DFT results

formula; system; method; remark; result
amorphous Si3N4 surface with 4.3 NH2 nm⁻² and 4.3 NH nm⁻²; "reaction [C5H7O2]* + Ru(PhEt)(Et-chd) → [C5H7O2]Ru(PhEt)* + Et-chd (Ru(PhEt)(Et-chd) = (1-ethyl-1,4-cyclohexadiene)(ethylbenzene)ruthenium) at a full inhibitor layer of acetylacetone (enol) (bound by Hacac + NH2* → C5H7O2* + NH3; 3.4 per nm²), less one molecule per cell,, slab cell with a surface area of 1.16 nm²"; r2SCAN+rVV10; "not checked against measurements; its edge-sharing tetrahedra may be unusually reactive; one patch of a glass that a learned potential made; the slab has a lower form"; reaction energy (from the separated reactants to the separated products) 2.15 eV
Al(CH3)3Br* → Al(CH3)3* + Br* on W(110); -; RPBE//rev-vdW-DF2; "this method puts whole depositions too far uphill; a bond is so stretched that an adsorbate may be little more than its pieces"; reaction energy (each species adsorbed separately) 0.07 eV